Calculated properties

compound  symmetry  system  theory  remark  result
(001) Lu2TiO5 surface  Cmcm  5.1 Å slab  HSE03  doubtful: it includes the strain energy of another functional's geometry  surface formation energy 1.5 J/m^2
rock-salt PbTe  Fm-3m  neutral Pb-on-Te antisite, 32-atom cell  r²SCAN  doubtful: the moment doesn't fit the electron count, so bands are partly filled on this k-mesh  net spin magnetization integrated over the cell 0.996 Bohr magnetons; maximum spin magnetic moment on a single atom 0.193 Bohr magnetons
In3AlAs2Sb2  P3m1  (11-20) surface, 8.8 Å film  HISS+SOC  -  calculated bandgap energy 1.7 eV
(001) SrCuSn2 surface  Cmcm  9.0 Å slab  PBEsol  -  density of electronic states g(E) within roughly 0.2 eV on either side of the Fermi level 0.493 states/eV per atom
(001) Ca2PtAs2 surface  C2/m  9.6 Å slab  r2SCAN+SOC  -  density of electronic states g(E) within roughly 0.2 eV on either side of the Fermi level 0.540 states/eV per atom
Ca2Au2PSb  P3m1  Bi substituting for Sb, 1 in 9  r2SCAN+SOC  doubtful  density of electronic states g(E) within roughly 0.4 eV on either side of the Fermi level 0.232 states/eV per atom
BaNi2Ga2  Cmcm  neutral Ba vacancy, 30-atom cell  BEEF-vdW  -  density of electronic states g(E) within roughly 0.4 eV on either side of the Fermi level 0.629 states/eV per atom
(11-20) Hf2ZrNbN4 surface  R-3m  4.7 Å slab  LDA  -  density of electronic states g(E) within roughly 0.2 eV on either side of the Fermi level 0.641 states/eV per atom
Fe7Co5Ni2  P4/mmm  -  PBEsol+SOC  -  density of electronic states g(E) within roughly 0.4 eV on either side of the Fermi level 1.078 states/eV per atom; maximum spin magnetic moment on a single atom 2.768 Bohr magnetons; maximum on-site orbital magnetic moment (absolute value) 0.070 Bohr magnetons
TaSn3S8  P-3m1  As substituting for S (site 4 of 4), 1 in 24  r2SCAN+D3(BJ)  -  density of electronic states g(E) within roughly 0.4 eV on either side of the Fermi level 0.268 states/eV per atom
PtSeTe  P3m1  -  r²SCAN  -  density of electronic states g(E) within roughly 0.4 eV on either side of the Fermi level 0.328 states/eV per atom
BaCuSbSe3  P-1  -  r²SCAN  -  unit cell dimension a 4.168 Å; b lattice parameter 8.908 Å; unit cell dimension c 9.179 Å
AgCN4H4  P-1  neutral vacant H site (Va_H) (site 4 of 4), supercell of 40 atoms  r2SCAN+D3(BJ)  -  net spin magnetization integrated over the cell 1 Bohr magnetons
GeAs2Te4  R-3m  substitutional B impurity at the Ge site (B_Ge), on 1 of 4 sublattice sites  r²SCAN  doubtful: it includes the strain energy of another functional's geometry  substitution energy E_sub 2.1 eV
Sb6Se2Te7  Cm  neutral Sb vacancy (site 3 of 6), 45-atom cell, from the pure elements  HSE06+D3(BJ)  doubtful: it includes the strain energy of another functional's geometry  formation energy E_f 1.9 eV
(001) La2In surface  Pnma  9.8 Å slab  TM  doubtful: it includes the strain energy of another functional's geometry  surface formation energy 1.1 J/m^2
La2IrRhAu  Pm  -  HSE06  -  volume per atom 23 Å³/atom
Ag13In3  Amm2  Sn substituting for In (next to 11 Ag and 1 In), 1 in 6  PBEsol  -  substitution energy E_sub 0.1 eV
MgLa2Pt3Sn4  P-4m2  neutral vacant Pt site (Va_Pt) (4-fold site), 30-atom cell, chemical potentials of the pure elements  SevenNet-0 (machine-learned potential)  -  formation energy E_f 1.9 eV
GaPb7S4Te4  P1  mid pair  HSE06  doubtful: it includes the strain energy of another functional's geometry  pair binding energy (negative = bound) -0.679 eV
Cs2Cu3SnF12  R-3m  neutral vacant Cs site (Va_Cs), supercell of 36 atoms  r2SCAN+D3(BJ)  not the ground state; doubtful: the moment doesn't fit the electron count, so bands are partly filled on this k-mesh  calculated maximum gap around the Fermi energy 1.279 eV; calculated electronic gap between occupied and empty levels 0.000 eV
HgZn4S2Te3  Cm  -  PET-OMat-S (machine-learned potential)  -  ΔHf -0.5 eV atom⁻¹
BaCaZnS3  Cmcm  Ga substituting for Zn, 1 in 6  PBEsol  -  substitution energy E_sub 1.1 eV
Pt6CuNi3Al6  I4mm  -  PET-OMat-S (machine-learned potential)  -  K0 156 GPa